formula, space group, method, ΔEf [eV per atom]
Hf2Te3, R-3, r2SCAN, -0.9